Computed values

With PBE, we obtain for Y2GeSiO7 (Cm) a V/N of 14 Å^3/atom.